First-principles data

## Mn4AuAlC2 in P-6m2, #187
r2SCAN meta-GGA results
ΔHf: -0.15 eV atom⁻¹

## Zr4CBi2N in P-3m1
r2SCAN meta-GGA results
ΔHf: -0.92 eV atom⁻¹

## RbNiIrCl6 in P312
r²SCAN+U+rVV10 results
ΔHf: -1.14 eV atom⁻¹

## PrOsH5 in Cmcm, #63
r2SCAN meta-GGA results
ΔHf: -0.48 eV atom⁻¹

## Tl2U2ZrSe6 in C2/m, #12
r²SCAN+rVV10 results
ΔHf: -1.28 eV atom⁻¹

## CaSiO3 in C2/m
r2SCAN meta-GGA results
ΔHf: -3.24 eV atom⁻¹
lab value: CaSiO3 (wollastonite, P-1): formation enthalpy -1632 kJ/mol, or -3.3829 eV/atom (298 K)

## HfMnCo4 in F-43m, #216
r2SCAN meta-GGA results
ΔHf: -0.26 eV atom⁻¹

## TiCrB in C2/m, #12
r2SCAN meta-GGA results
ΔHf: -0.49 eV atom⁻¹